Simulation summary

* H interstitial in low-density amorphous InGaZnO₄ (4.75 g/cm³), Δμ = 0 relative to ½H₂, E_F = CBM, sample 3 with 168 atoms: DD-PBE0 (remark: a learned potential made the glass; the activation energy is too high, to judge by measurements) lowest formation energy plus long-range migration barrier (charge +1) 1.27 eV
* oxygen vacancy in amorphous indium–gallium–zinc oxide (In:Ga:Zn atomic ratio 1:2:1), Δμ = 0 relative to ½O₂, E_F = CBM, sample 4 with 171 atoms: hybrid DFT (HSE06) (remark: a learned potential made the glass; not checked against measurements; corrected for the glass's own relaxation) lowest formation energy plus long-range migration barrier (charge +2) 3.91 eV